We ran CAM-B3LYP on YBiCu2O4 (P-3m1) (1 + 1 superlattice) and found that its computed energy band gap is 5.12 eV.
When Sb2Se2Te (R-3m, #166) (+4.5% shear, axes [11-20] and [0001]) is calculated with HSE06+D3, the computed energy band gap is 0.79 eV.
When LiCdAlS3 (Cm, #8) is calculated with HSE, the computed energy band gap is 3.40 eV.
We ran TM on IrRuGe (P-62m, #189) and found that its computed energy band gap is 0.00 eV.
When Ba4As2HBr (R-3m) is calculated with rev-vdW-DF2, the computed energy band gap is 1.12 eV.
We ran r²SCAN0 on hexagonal LiZnSb (P63mc) and found that its computed energy band gap is 1.85 eV.
When Mn2B (I4/mcm, #140) (fixed Co2B cell) is calculated with r²SCAN, the computed energy band gap is 0.00 eV. In the lab, unstrained Mn2B (phase not stated) shows a band gap of 0 eV (a metal, no gap).
We ran HSE on CdZnSi2SbP3 (P1) (at 6 GPa) and found that its computed energy band gap is 1.50 eV.
When Ga7P2As2Sb3 (I-4m2, #119) is calculated with LC-ωPBE+SOC, the computed energy band gap is 4.82 eV.
We ran LDA (VWN) on Ba2Sc2O5 (P4/mmm, #123) and found that its computed energy band gap is 1.50 eV.
When CoNiZn2 (I4/mmm, #139) is calculated with HSE, the computed energy band gap is 0.00 eV.
When CaCu2O3 (Pmmn, #59) is calculated with HSE, the computed energy band gap is 0.00 eV.
When Cs4AuCuAs2 (C2/m, #12) (+1.5% strain along the [100] axis, no transverse cell relaxation) is calculated with GGA-PBEsol, the computed energy band gap is 0.81 eV.
When NbW5Mo2 (I4/mmm) is calculated with r²SCAN, the computed energy band gap is 0.00 eV.
When Ba4N2HBr (R-3m, #166) (under biaxial strain of -0.75% in the (0001) plane) is calculated with HSE, the computed energy band gap is 1.99 eV.
We ran optB88-vdW on Cu2HgSnSTe3 (Cm, #8) and found that its computed energy band gap is 0.00 eV.
We ran r²SCAN on YScTa (I4mm) and found that its computed energy band gap is 0.00 eV.
When HfZr2PbO8 (I-42m, #121) (at a pressure of 5 GPa) is calculated with GGA-PBEsol, the computed energy band gap is 2.21 eV.
We ran rMS-RPBEl on FrNbN2 (Fd-3m, #227) and found that its computed energy band gap is 1.76 eV.
We ran HISS on NbAl2 (Pmmn, #59) and found that its computed energy band gap is 0.00 eV.
We ran PBEsol+D3(BJ) on In2Ga3AlAs6 (P3m1, #156) (remark: doubtful: the gap is so narrow that the bands may be crossed or inverted) and found that its computed energy band gap is 0.03 eV.
We ran HISS on SrHfPdAs2 (I-4m2, #119) and found that its computed energy band gap is 0.52 eV.
When Ruddlesden-Popper Ba2SnO4 (+4.5% strain along the [100] axis, no transverse cell relaxation) is calculated with GW (G0W0@HSE06), the computed energy band gap is 4.62 eV.
When Bi2Ti4O11 (C2/m, #12) (under biaxial strain of +1% in the (001) plane) is calculated with GGA-PBEsol, the computed energy band gap is 2.11 eV. As measured, unstrained Bi2Ti4O11 (monoclinic, C2/c) has an optical gap of 3.24 eV (powder, UV-Vis diffuse reflectance).
We ran AM05 on Pd2Cu3In (P-62m, #189) (fixed Au2Cu3In cell) and found that its computed energy band gap is 0.00 eV.
When BaCdSe2O6 (R-3, #148) is calculated with r²SCANh+SOC, the computed energy band gap is 5.31 eV.
We ran r²SCAN0 on Cu2HgSnTe4 (I-42m) (+0.75% biaxial strain in the (001) plane) and found that its computed energy band gap is 1.25 eV.
We ran HSE on MgHgBeS3 (Imm2, #44) (under biaxial strain of -4.5% in the (001) plane) and found that its computed energy band gap is 2.50 eV.
We ran PBEsol+DMFT on MgV2I6 (C2/m, #12) and found that its computed energy band gap is 2.48 eV.
We ran r²SCAN+SOC on MgScCu (Cmcm, #63) (fixed MgScPt cell) and found that its computed energy band gap is 0.00 eV.
When KCaIrH6 (F-43m, #216) is calculated with WC, the computed energy band gap is 3.15 eV.
When ordered ZnS0.5Te0.5 (R3m, #160) is calculated with DD-r²SCANH, the computed energy band gap is 1.57 eV. Experiment gives ZnS0.5Te0.5 (alloy) a band gap of 2.36 eV.